DFT results

Crystal  Case  Method  Remark  (+6/+5) CTL referenced to the VBM of β-Ga2O3 [eV]  (+5/+4) CTL referenced to the VBM of β-Ga2O3 [eV]  (+4/+3) CTL referenced to the VBM of β-Ga2O3 [eV]
O vacancy with 2 N in place of 2 O beside it near the interface of amorphous Al2O3 on β-Ga2O3(-201)  1.1 Å into β-Ga2O3 from interface 1  r²SCAN  one site in one model; a metastable level in HSE06; involves a charge at which two N have bonded as N2 or its anion; the defect moves or rebonds away from this site; includes a wider rearrangement of the stack; the same calculation in HSE06 missed its lab check  1.03  0.77  1.16